HSE06 hybrid DFT gives CaCl2 in Fm-3m a calculated largest spacing between adjacent energy levels near the Fermi level of 6.318 eV and a calculated HOMO-LUMO gap of 6.318 eV. Experimentally, CaCl2 (Pnnm) has a band gap of 10.5 eV (single crystal, XPS and quantum yield).
PET-OMat-S+D3(BJ) (machine-learned potential) gives In2Al2SSe3 in P3m1 a volume of 25.7 Å^3/atom.
r2SCAN+D3(BJ) predicts that the (100) SnSi4CGe4 surface in Imm2 (3.8 Å thick film) has an electronic density of states near the Fermi level (within about 0.2 eV) of 0.195 states/eV per atom.
DFT (PBEsol) predicts that a (11-20) film of CoPdNi (about 8 Å thick, with Pt for the outermost Pd) has an electronic density of states near the Fermi level (within about 0.2 eV) of 1.256 states/eV per atom, a spin polarisation in the vicinity of the Fermi level of -71.15 % and a max. atomic spin moment ms of 2.011 μB.
DFT-LDA predicts that the (11-20) MnBi surface in P63/mmc (6.3 Å thick film) has an electronic density of states near the Fermi level (within about 0.2 eV) of 0.656 states/eV per atom, a spin polarisation in the vicinity of the Fermi level of -4.94 % and a max. atomic spin moment ms of 3.547 μB.
DFT (PBE) predicts that the (10-10) HfSi surface in P63/mmc (9.7 Å thick film) has a work function of 4.47 eV.
DFT (PBEsol) predicts that the (11-20) InGaSbBi surface in R3m (4.5 Å thick film) has a surface energy γ of 0.33 J/m2.
r2SCAN+D3(BJ) gives a free-standing 2D crystal of Sb2S3 in Pnma (1 monolayer) a CBM depth below vacuum of 4.14 eV.
MS2 predicts that a fluorine-for-oxygen substitution in stishovite (SiO2) (1 of 16 replaced) (remark: doubtful: it includes the strain energy of another functional's geometry) has a substitutional energy of 5.26 eV.
PBE+rVV10L predicts that a (110)-oriented film of NaCl (≈8 Å thick, Na → Ag substitution at the outermost Na sites) has a calculated minimum vertical band gap of 2.430 eV.
HSE06 hybrid DFT gives a free-standing 2D crystal of HfZrS3Te (remark: doubtful) an ionization potential (IP) of 5.39 eV.
DFT (PBE) predicts that ScIn3O6 in R3 has a calculated largest spacing between adjacent energy levels near the Fermi level of 2.390 eV and a calculated HOMO-LUMO gap of 2.390 eV.